{"formula": "CoY2MgO6", "sg": "R-3, rhombohedral", "xc": "HSE", "remark": "doubtful", "calculated band gap [eV]": 2.6}
{"formula": "AuYSi", "sg": "P63mc, hexagonal", "case": "(11-20) surface, 10.6-Å-thick slab", "xc": "r2SCAN+D3(BJ)-ATM+SOC", "remark": "doubtful", "surface energy [J/m²]": 1.7}
{"formula": "Al6P5As", "sg": "C222, orthorhombic", "case": "N at the As position (N(As)), substituted fraction x = 1/6", "xc": "r²SCAN", "lattice constant a [Å]": 5.476, "lattice constant b [Å]": 16.43, "lattice constant c [Å]": 5.462, "mean distance from the doped site to its 4 nearest neighbours [Å]": 2.010, "change in volume per atom [%]": -2.112}
{"formula": "Si2GeN4", "sg": "P21/m, monoclinic", "case": "(010) surface, 5.9-Å-thick slab", "xc": "rSCAN", "remark": "doubtful: it includes the strain energy of another functional's geometry", "surface energy [J/m²]": 2.6}
{"formula": "In2AuLa6", "sg": "P-62m, hexagonal", "xc": "r2SCAN+SOC", "volume [Å³ per atom]": 32}
{"formula": "CuRb5Sb2", "sg": "R-3m, rhombohedral", "xc": "GGA-PBEsol", "volume [Å³ per atom]": 39}
{"formula": "ordered Sn0.75Ge0.25Se", "sg": "Pm, monoclinic", "case": "Te at the Se position (Te(Se)) (site 1 of 4), substituted fraction x = 1/16", "xc": "r2SCAN+rVV10", "substitution energy [eV]": 0.4}
{"formula": "Ga2TiF8", "sg": "C2/m, monoclinic", "case": "(010) surface, 6.9-Å-thick slab", "xc": "r²SCAN", "ionization potential [eV]": 7.9}
{"formula": "La2Ca3", "sg": "R-3m, rhombohedral", "case": "neutral Ca vacancy defect (v(Ca)) (next to 9 Ca and 3 La), periodic cell with 35 atoms", "xc": "GGA-PBEsol", "density of states within about 0.4 eV of the Fermi level [states/eV per atom]": 1.407}
{"formula": "NiCoZr2", "sg": "P21/m, monoclinic", "xc": "GGA-PBEsol", "remark": "without LO-TO splitting", "highest zone-center phonon frequency [cm⁻¹]": 223}
{"formula": "Al2In4P5Sb", "sg": "P1, triclinic", "case": "neutral interstitial Sb (Sb(i)), periodic cell with 48 atoms", "xc": "AM05", "calculated widest gap near the Fermi level [eV]": 0.300, "calculated gap between filled and empty levels [eV]": 0.000}
{"formula": "HfZrTaS6", "sg": "P312", "xc": "r2SCAN+D3(BJ)", "formation energy [eV per atom]": -1.6}
{"formula": "ordered SnS0.25Se1.75", "sg": "Cm, monoclinic", "case": "nanosheet, layer number N = 1", "xc": "HSE03", "calculated smallest direct gap [eV]": 1.433, "hole mass (harmonic mean over directions) [m_e]": 0.344}
{"formula": "InPd5Sc6", "sg": "C2/m, monoclinic", "case": "neutral Sc vacancy defect (v(Sc)) (next to 1 In, 7 Pd and 6 Sc), periodic cell with 24 atoms", "xc": "r²SCAN", "mean outward shift of the defect site's first shell of neighbours [Å]": 0.039, "largest shift of a host atom [Å]": 0.585}
{"formula": "GaNiV4", "sg": "Cmmm, orthorhombic", "case": "(100) surface, 5.9-Å-thick slab", "xc": "GGA-PBEsol", "density of states within about 0.2 eV of the Fermi level [states/eV per atom]": 1.111}
{"formula": "Zr4Hf4C7N", "sg": "Cm, monoclinic", "case": "neutral C vacancy defect (v(C)) (site 3 of 7), periodic cell with 48 atoms", "xc": "HSE", "density of states within about 0.4 eV of the Fermi level [states/eV per atom]": 0.155}
{"formula": "Sc6PtSe5", "sg": "C2/m", "xc": "r2SCAN+SOC", "density of states within about 0.4 eV of the Fermi level [states/eV per atom]": 0.432}
{"formula": "Pt5S2Se6Te2", "sg": "Cm, monoclinic", "case": "neutral Pt vacancy defect (v(Pt)) (next to 2 S, 3 Se and 1 Te), periodic cell with 30 atoms", "xc": "r2SCAN+D3(BJ)", "mean outward shift of the defect site's first shell of neighbours [Å]": 0.090, "largest shift of a host atom [Å]": 0.240}
{"formula": "Ga2In3Ba3", "sg": "P63/mmc, hexagonal", "case": "neutral Ga vacancy defect (v(Ga)), relative to the pure elements, supercell of 32 atoms", "xc": "r2SCAN+SOC", "remark": "doubtful: it includes the strain energy of another functional's geometry", "formation energy [eV]": 1.2}
{"formula": "ordered HfAs0.5P0.5", "sg": "R3m, rhombohedral", "xc": "PET-OMAD-S (machine-learned potential)", "bulk modulus [GPa]": 137}
{"formula": "FeBaN3", "sg": "P-1, triclinic", "case": "neutral N vacancy defect (v(N)) (site 1 of 3), relative to the pure elements, supercell of 30 atoms", "xc": "r²SCAN", "remark": "doubtful: it includes the strain energy of another functional's geometry", "formation energy [eV]": 0.1}
{"formula": "rock-salt indium monoarsenide", "sg": "Fm-3m, cubic", "case": "(110) surface, 12.0-Å-thick slab", "xc": "r²SCAN", "surface energy [J/m²]": 0.6, "measured": "InAs (F-43m): surface energy = 0.43 J/m² (single crystal, (110) face, indentation)"}
{"formula": "Ti9ZnIn2", "sg": "P4/mmm", "xc": "EV93", "density of states within about 0.4 eV of the Fermi level [states/eV per atom]": 1.278}
{"formula": "ordered Sn0.625Ge0.375O", "sg": "Pmm2, orthorhombic", "case": "Pb at the Sn position (Pb(Sn)) (site 4 of 5), substituted fraction x = 1/10", "xc": "RS-DDH", "calculated widest gap near the Fermi level [eV]": 0.805, "calculated gap between filled and empty levels [eV]": 0.805}